Q: What does r2SCAN + T-matrix and Boltzmann transport give for a Ga substitutional on C (GaC) in 4H-SiC (4H, C(h) site, charge state +1, 2 unpaired electrons, free-carrier scattering neglected, defect concentration 1×10²⁰ cm⁻³) (remark: this method missed its lab check on dopants that give free carriers; the defect's scattering is probably a little low; leaves out scattering by the defect's spin or reorientation)?
A: The average inverse relaxation time for phonon-defect scattering at 2 THz is 1.6 ns⁻¹, the average inverse relaxation time for phonon-defect scattering at 3 THz is 15 ns⁻¹, the average inverse relaxation time for phonon-defect scattering at 4 THz is 360 ns⁻¹, the average inverse relaxation time for phonon-defect scattering at 6 THz is 280 ns⁻¹, the average inverse relaxation time for phonon-defect scattering at 8 THz is 190 ns⁻¹ and the average inverse relaxation time for phonon-defect scattering at 12 THz is 140 ns⁻¹.